Computed values

amorphous mixed oxide of indium, gallium and zinc in the atomic proportions 1:4:1, O atom (bonded to 3 Ga at 1.87 to 1.90 Å), defect-free, melt-quenched sample 8 / r²SCAN (remark: such values missed their lab check; a learned potential made the glass) / quadrupole coupling C_Q of ¹⁷O: 6.56 MHz / field-gradient asymmetry η: 0.22
amorphous oxide of In and Zn in the atomic ratio 5:1, O atom (bonded to 4 In; 2.88 Å from the defect) at an O vacancy holding one H (charge +1; as H on metal; the missing O was bonded to 4 In; nearest metals In at 2.0 Å, In at 2.4 Å, In at 2.5 Å, In at 2.7 Å and Zn at 3.1 Å) / r²SCAN (remark: such values missed their lab check; a learned potential made the glass; the sign means little, as η is near 1) / quadrupole coupling C_Q of ¹⁷O: 2.71 MHz / field-gradient asymmetry η: 0.91
amorphous oxide of Ga and Zn in the atomic ratio 1:1, O atom (bonded to 2 Ga and 1 Zn; 3.05 Å from the defect) at an O vacancy (charge +2; the missing O was bonded to 1 Ga and 2 Zn; nearest metals Ga at 2.3 Å, Zn at 2.4 Å, Zn at 2.9 Å, Ga at 2.9 Å and Ga at 3.1 Å) / LAK on r2SCAN geometries (remark: such values missed their lab check; a learned potential made the glass) / quadrupole coupling C_Q of ¹⁷O: 3.86 MHz
amorphous oxide of Ga and Zn in the atomic ratio 1:2, O atom (bonded to 2 Ga and 1 Zn at 1.89 to 2.07 Å), defect-free, melt-quenched sample 7 / HSE06 on r2SCAN geometries (remark: such values missed their lab check; a learned potential made the glass) / quadrupole coupling C_Q of ¹⁷O: 4.45 MHz
amorphous mixed oxide of indium, gallium and zinc in the atomic proportions 1:2:1, O atom (bonded to 3 Ga at 1.81 to 2.01 Å), defect-free, melt-quenched sample 5 / r²SCAN (remark: such values missed their lab check; a learned potential made the glass) / quadrupole coupling C_Q of ¹⁷O: 5.37 MHz / field-gradient asymmetry η: 0.84
amorphous mixed oxide of indium, gallium and zinc in the atomic proportions 3:1:1, O atom (bonded to 3 In and 1 Zn; 2.91 Å from the defect) at an O vacancy holding one H (charge -1; as H on metal; the missing O was bonded to 2 In and 2 Zn; nearest metals Zn at 1.9 Å, In at 2.2 Å, In at 2.3 Å, Zn at 2.3 Å and Zn at 3.0 Å) / HSE06 on r2SCAN geometries (remark: such values missed their lab check; a learned potential made the glass; it may ionize in a larger cell; metals trap two of the electrons, and in HSE06 such forms are almost never as stable as charge +1) / quadrupole coupling C_Q of ¹⁷O: 2.57 MHz
amorphous Ga-Zn oxide (Ga:Zn = 2:1), O atom (bonded to 2 Ga and 1 Zn; 3.27 Å from the defect) at an O vacancy (charge +2; the missing O was bonded to 2 Ga and 1 Zn; nearest metals Ga at 2.0 Å, Ga at 2.4 Å, Zn at 2.9 Å, Ga at 3.0 Å and Zn at 3.7 Å) / LAK on r2SCAN geometries (remark: such values missed their lab check; a learned potential made the glass; includes a lasting rearrangement of the glass) / quadrupole coupling C_Q of ¹⁷O: 4.25 MHz
amorphous phase of InGaZnO4 (3 K/ps quench), O atom (bonded to 2 In and 1 Ga at 1.90 to 2.14 Å), defect-free, melt-quenched sample 6 / HSE06 on r2SCAN geometries (remark: such values missed their lab check; a learned potential made the glass) / quadrupole coupling C_Q of ¹⁷O: 3.92 MHz
amorphous oxide of In and Ga in the atomic ratio 2:1, O atom (bonded to 3 In and 1 Ga; 3.99 Å from the defect) (the lower in coupling of 2 such) at interstitial H (charge -1; as H on metal; nearest metals Ga at 1.6 Å, In at 2.5 Å, In at 2.8 Å, In at 3.0 Å and Ga at 3.2 Å) / LAK on r2SCAN geometries (remark: such values missed their lab check; a learned potential made the glass; usually not the lowest form at this charge) / quadrupole coupling C_Q of ¹⁷O: -2.79 MHz
amorphous mixed oxide of indium, gallium and zinc in the atomic proportions 2:1:1, O atom (bonded to 1 In, 2 Ga and 1 Zn; 3.08 Å from the defect) at interstitial H (charge +1; as a hydroxyl; nearest metals Ga at 2.3 Å, In at 2.6 Å, In at 2.8 Å, Ga at 3.1 Å and In at 3.2 Å) / LAK on r2SCAN geometries (remark: such values missed their lab check; a learned potential made the glass; includes a lasting rearrangement of the glass) / quadrupole coupling C_Q of ¹⁷O: -3.04 MHz
amorphous oxide of In and Zn in the atomic ratio 1:2, O atom (bonded to 3 In and 1 Zn; to 2 In and 2 Zn without the defect; 1.91 Å from the defect) at an O vacancy holding two H (charge 0; as two H on metals; the missing O was bonded to 1 In and 3 Zn; nearest metals Zn at 1.8 Å, In at 1.8 Å, Zn at 2.2 Å, Zn at 2.7 Å and In at 3.2 Å) / r²SCAN (remark: such values missed their lab check; a learned potential made the glass; the sign means little, as η is near 1) / quadrupole coupling C_Q of ¹⁷O: -2.40 MHz / field-gradient asymmetry η: 0.91
amorphous In-Zn oxide (In:Zn = 1:5), O atom (bonded to 1 In and 3 Zn; 2.86 Å from the defect) at an O vacancy holding two H (charge +2; as one H on metal and a hydroxyl; the missing O was bonded to 2 In and 2 Zn; nearest metals Zn at 1.8 Å, In at 2.4 Å, In at 2.4 Å, Zn at 2.8 Å and Zn at 3.6 Å) / LAK on r2SCAN geometries (remark: such values missed their lab check; a learned potential made the glass) / quadrupole coupling C_Q of ¹⁷O: -2.88 MHz
amorphous oxide of In and Zn in the atomic ratio 1:1, O atom (bonded to 3 In and 1 Zn; 3.87 Å from the defect) at an O vacancy (charge 0; the missing O was bonded to 1 In and 3 Zn; nearest metals In at 1.9 Å, Zn at 2.0 Å, Zn at 2.3 Å, Zn at 2.4 Å and In at 2.9 Å) / LAK on r2SCAN geometries (remark: such values missed their lab check; a learned potential made the glass; it may ionize in a larger cell) / quadrupole coupling C_Q of ¹⁷O: -2.88 MHz
amorphous oxide of In and Ga in the atomic ratio 1:5, O atom (bonded to 1 In and 2 Ga; 3.60 Å from the defect) at interstitial H (charge -1; as a hydroxyl; nearest metals Ga at 2.6 Å, In at 2.7 Å, Ga at 2.8 Å, Ga at 3.1 Å and Ga at 3.2 Å) / HSE06 on r2SCAN geometries (remark: such values missed their lab check; a learned potential made the glass; metals trap two of the electrons, and in HSE06 such forms are almost never as stable as charge +1; includes a lasting rearrangement of the glass) / quadrupole coupling C_Q of ¹⁷O: 4.79 MHz
amorphous mixed oxide of indium, gallium and zinc in the atomic proportions 1:1:2, O atom (bonded to 2 In, 1 Ga and 1 Zn; 2.94 Å from the defect) at an O vacancy holding two H (charge 0; as two H on metals; the missing O was bonded to 1 In, 1 Ga and 2 Zn; nearest metals In at 2.1 Å, Zn at 2.1 Å, Zn at 2.1 Å, Ga at 2.5 Å and Zn at 3.4 Å) / HSE06 on r2SCAN geometries (remark: such values missed their lab check; a learned potential made the glass) / quadrupole coupling C_Q of ¹⁷O: 3.81 MHz
amorphous In-Ga oxide (In:Ga = 1:2), O atom (bonded to 2 In and 1 Ga at 1.82 to 2.17 Å), defect-free, quenched sample 3 / r²SCAN (remark: such values missed their lab check; a learned potential made the glass) / quadrupole coupling C_Q of ¹⁷O: 4.35 MHz / field-gradient asymmetry η: 0.41
amorphous oxide of Ga and Zn in the atomic ratio 1:5, O atom (bonded to 1 Ga and 3 Zn; 3.86 Å from the defect) at an O vacancy holding one H (charge +1; as H on metal; the missing O was bonded to 1 Ga and 2 Zn; nearest metals Zn at 1.7 Å, Zn at 1.9 Å, Ga at 2.4 Å, Zn at 2.8 Å and Zn at 2.8 Å) / HSE06 on r2SCAN geometries (remark: such values missed their lab check; a learned potential made the glass) / quadrupole coupling C_Q of ¹⁷O: -3.97 MHz
amorphous mixed oxide of indium, gallium and zinc in the atomic proportions 2:1:3, O atom (bonded to 1 In, 1 Ga and 1 Zn at 1.85 to 2.13 Å), defect-free, melt-quenched sample 7 / r²SCAN (remark: such values missed their lab check; a learned potential made the glass) / quadrupole coupling C_Q of ¹⁷O: 5.33 MHz / field-gradient asymmetry η: 0.28
amorphous In-Ga-Zn oxide (In:Ga:Zn = 2:3:1), O atom (bonded to 3 In and 1 Ga; 3.08 Å from the defect) at an O vacancy holding two H (charge +2; as one H on metal and a hydroxyl; the missing O was bonded to 1 In and 2 Ga; nearest metals Ga at 1.9 Å, In at 2.1 Å, Ga at 2.5 Å, In at 3.1 Å and Ga at 3.5 Å) / r²SCAN (remark: such values missed their lab check; a learned potential made the glass; the sign means little, as η is near 1) / quadrupole coupling C_Q of ¹⁷O: -2.70 MHz / field-gradient asymmetry η: 1
amorphous mixed oxide of indium, gallium and zinc in the atomic proportions 5:1:6, O atom (bonded to 1 In and 3 Zn; 3.81 Å from the defect) at interstitial H (charge +1; as a hydroxyl; nearest metals Zn at 2.4 Å, Zn at 2.4 Å, In at 2.6 Å, Ga at 2.7 Å and In at 2.9 Å) / LAK on r2SCAN geometries (remark: such values missed their lab check; a learned potential made the glass) / quadrupole coupling C_Q of ¹⁷O: 1.76 MHz
amorphous mixed oxide of indium, gallium and zinc in the atomic proportions 2:1:2, O atom (bonded to 1 In and 3 Zn at 1.95 to 2.10 Å), defect-free, melt-quenched sample 5 / r²SCAN (remark: such values missed their lab check; a learned potential made the glass) / quadrupole coupling C_Q of ¹⁷O: 2.02 MHz / field-gradient asymmetry η: 0.44
amorphous oxide of In and Ga in the atomic ratio 3:1, O atom (bonded to 3 In and 1 Ga; 2.86 Å from the defect) at an O vacancy (charge 0; the missing O was bonded to 4 In; nearest metals In at 1.7 Å, In at 2.3 Å, In at 2.6 Å, In at 2.7 Å and Ga at 2.9 Å) / r²SCAN (remark: such values missed their lab check; a learned potential made the glass; it may ionize in a larger cell) / quadrupole coupling C_Q of ¹⁷O: 3.44 MHz / field-gradient asymmetry η: 0.50
amorphous mixed oxide of indium, gallium and zinc in the atomic proportions 1:3:6, O atom (bonded to 1 In, 1 Ga and 1 Zn; 3.15 Å from the defect) at interstitial H (charge -1; as H on metal; nearest metals Zn at 1.7 Å, Ga at 1.9 Å, Ga at 2.8 Å, In at 2.8 Å and Zn at 2.9 Å) / r²SCAN (remark: such values missed their lab check; a learned potential made the glass; usually not the lowest form at this charge) / quadrupole coupling C_Q of ¹⁷O: 5.28 MHz / field-gradient asymmetry η: 0.16
amorphous mixed oxide of indium, gallium and zinc in the atomic proportions 4:1:1, O atom (bonded to 3 In and 1 Ga; 2.27 Å from the defect) at an O vacancy (charge +2; the missing O was bonded to 2 In and 1 Ga; nearest metals In at 2.0 Å, Ga at 2.1 Å, In at 2.7 Å, Zn at 3.1 Å and Ga at 3.1 Å) / r²SCAN (remark: such values missed their lab check; a learned potential made the glass) / quadrupole coupling C_Q of ¹⁷O: 2.84 MHz / field-gradient asymmetry η: 0.65
amorphous In-Ga-Zn oxide (In:Ga:Zn = 3:2:1), O atom (of a hydroxyl; neighbours Ga at 1.99 Å (which has 5 O), Ga at 2.04 Å (6 O); H at 0.984 Å; 0.98 Å from the defect) at interstitial H (charge -1; as a hydroxyl; nearest metals Zn at 2.4 Å, Ga at 2.4 Å, Ga at 2.5 Å, Ga at 2.7 Å and In at 2.9 Å) / HSE06 on r2SCAN geometries (remark: such values missed their lab check; a learned potential made the glass; metals trap two of the electrons, and in HSE06 such forms are almost never as stable as charge +1; includes a lasting rearrangement of the glass) / quadrupole coupling C_Q of ¹⁷O: -5.56 MHz / field-gradient asymmetry η: 0.51
amorphous oxide of In and Ga in the atomic ratio 1:1, O atom (bonded to 2 In and 1 Ga; 3.33 Å from the defect) at an O vacancy (charge +2; the missing O was bonded to 1 In and 2 Ga; nearest metals Ga at 1.7 Å, Ga at 1.8 Å, In at 2.1 Å, Ga at 2.9 Å and Ga at 3.2 Å) / HSE06 on r2SCAN geometries (remark: such values missed their lab check; a learned potential made the glass; includes a lasting rearrangement of the glass) / quadrupole coupling C_Q of ¹⁷O: 4.91 MHz
amorphous mixed oxide of indium, gallium and zinc in the atomic proportions 10:1:1, O atom (bonded to 3 In at 2.03 to 2.16 Å), defect-free, melt-quenched sample 6 / r²SCAN (remark: such values missed their lab check; a learned potential made the glass) / quadrupole coupling C_Q of ¹⁷O: 4.24 MHz / field-gradient asymmetry η: 0.56
amorphous In-Ga-Zn oxide (In:Ga:Zn = 3:1:2), O atom (bonded to 2 In and 2 Zn; 3.54 Å from the defect) at an O vacancy (charge 0; the missing O was bonded to 3 In; nearest metals In at 1.9 Å, In at 1.9 Å, In at 2.3 Å, Zn at 3.5 Å and Zn at 3.5 Å) / r²SCAN (remark: such values missed their lab check; a learned potential made the glass) / quadrupole coupling C_Q of ¹⁷O: 3.94 MHz / field-gradient asymmetry η: 0.42
amorphous In-Zn oxide (In:Zn = 2:1), O atom (bonded to 3 In and 1 Zn; 2.82 Å from the defect) at interstitial H (charge -1; as H on metal; nearest metals In at 1.8 Å, In at 1.9 Å, In at 3.0 Å, In at 3.4 Å and Zn at 3.7 Å) / LAK on r2SCAN geometries (remark: such values missed their lab check; a learned potential made the glass; usually not the lowest form at this charge; includes a lasting rearrangement of the glass) / quadrupole coupling C_Q of ¹⁷O: 2.27 MHz
amorphous mixed oxide of indium, gallium and zinc in the atomic proportions 1:1:4, O atom (bonded to 2 In and 2 Zn at 1.97 to 2.48 Å), defect-free, melt-quenched sample 6 / HSE06 on r2SCAN geometries (remark: such values missed their lab check; a learned potential made the glass) / quadrupole coupling C_Q of ¹⁷O: 1.90 MHz
amorphous oxide of Ga and Zn in the atomic ratio 5:1, O atom (bonded to 2 Ga and 2 Zn at 1.90 to 2.10 Å), defect-free, melt-quenched sample 8 / HSE06 on r2SCAN geometries (remark: such values missed their lab check; a learned potential made the glass) / quadrupole coupling C_Q of ¹⁷O: 2.23 MHz